| Compound | Space group | Theory | Remark | Formation energy per atom [eV per atom] |
|---|---|---|---|---|
| GaAlBAs3 | P3m1 | DFT-LDA | doubtful: it includes the strain energy of another functional's geometry | -0.06 |
| PbGeBr6 | P312 | SevenNet-l3i5+D3(BJ) (machine-learned potential) | - | -0.84 |